Crystal & Symmetry & System & Method & Vacuum work function [eV] & measured \\
\hline
G-phase Hf6Co16Si7(110) surface & - & terminated by 2 Co over 2 Hf & DFT-r2SCAN & 4.31 & - \\
Ti2GeSi3(130) surface & C2221 & terminated by Ti2GeSi3 over Ti2GeSi3 & DFT-r2SCAN & 4.14 & - \\
h-Fe7C3(0001) surface & - & terminated by 3 C over 3 Fe & DFT-r2SCAN & 4.84 & - \\
TiNb3S6(10-11) surface & P6322 & terminated by S over Nb, S, Nb, S, S, Nb, S and Ti & DFT-r2SCAN & 4.17 & - \\
Sr2Rh4GaSb3(001) surface & P-4m2 & terminated by Sr over Rh & DFT-r2SCAN & 2.09 & - \\
PaN & Fm-3m & (100) surface, ending in PaN over PaN & DFT-r2SCAN & 2.41 & - \\
UAu2Al(010) surface & Pnma & terminated by UAl over Au & DFT-r2SCAN & 3.33 & - \\
ZrRh4Zn2Ga(001) surface & P4/mmm & terminated by ZnGa over 2 Rh & DFT-r2SCAN & 3.20 & - \\
Y3C4(101) surface & P4/mnc & terminated by Y (out of YC) over C & DFT-r2SCAN & 2.76 & - \\
YTiRuSi2(001) surface & I-4m2 & terminated by Si over TiRu & DFT-r2SCAN & 4.95 & - \\
SrAg2Sn2(103) surface & I4/mmm & terminated by Ag over Sn & DFT-r2SCAN & 3.84 & - \\
HfZr3N4(10-11) surface & R-3m & terminated by N over Zr, N and Zr & DFT-r2SCAN & 4.04 & - \\
four-layer hexagonal BaRuO3(10-11) surface & - & terminated by 2 O over Ru & DFT-r2SCAN & 4.27 & - \\
ScAu4(110) surface & I4/m & terminated by Au over Au and Sc & DFT-r2SCAN & 4.79 & - \\
SrPtSb & P-6m2 & (10-10) surface, ending in Sr over Sb & r²SCAN+rVV10 & 2.23 & - \\
Ca2MnIr3(01-12) surface & R-3m & terminated by Ca over 2 Ir & DFT-r2SCAN & 2.66 & - \\
fcc Fe(111) surface & - & terminated by Fe over Fe & DFT-r2SCAN & 4.80 & Fe (γ, Fm-3m): work function 4.31 eV (thermionic) \\
Zr2FeNiIr2Al2(001) surface & P-4m2 & terminated by a half-occupied layer of NiIr over ZrAl & DFT-r2SCAN & 4.20 & - \\
L12 CuAu3(110) surface & - & terminated by a half-occupied layer of CuAu over 2 Au & DFT-r2SCAN & 4.91 & - \\
PrCoSb2(001) surface & P4/nmm & terminated by 2 Sb over Pr & DFT-r2SCAN & 5.12 & - \\
Sc4Pd2AuZn(10-11) surface & R-3m & terminated by a half-occupied layer of Zn over Sc & DFT-r2SCAN & 3.42 & - \\
PtSn4-type IrSn4(010) surface & - & terminated by 2 Sn over Ir & DFT-r2SCAN & 4.46 & - \\
Ni3Pd2 & R-3m & (01-12) surface, ending in Pd over Ni & DFT-r2SCAN & 4.78 & - \\
YSi3(110) surface & I4/mmm & terminated by a half-occupied layer of YSi2 over Si & DFT-r2SCAN & 3.91 & - \\
Y2FeGa8(001) surface & P4/mmm & terminated by YGa over 2 Ga and YGa & DFT-r2SCAN & 3.02 & - \\
half-Heusler ScPdSb(111) surface & - & terminated by Sb over Pd & DFT-r2SCAN & 5.05 & - \\
DyNiSb2 & P4/nmm & (001) surface, ending in half a plane of Sb over Dy & DFT-r2SCAN & 4.69 & - \\
Cu2CoSn3S8(01-12) surface & R-3m & terminated by a half-occupied layer of Cu over CoSnS4 & DFT-r2SCAN & 5.32 & - \\
ThAu2Ge2(101) surface & I4/mmm & terminated by Th over Au & DFT-r2SCAN & 3.06 & - \\
Ti3GeC(001) surface & Cmcm & terminated by Ti over C & DFT-r2SCAN & 3.65 & - \\
Hf2Ru3Sb2(10-11) surface & R3m & terminated by Hf over Ru, Sb, Ru, Hf and Ru & DFT-r2SCAN & 3.30 & - \\
LuNi4Au(111) surface & F-43m & terminated by Au over Ni & DFT-r2SCAN & 4.91 & - \\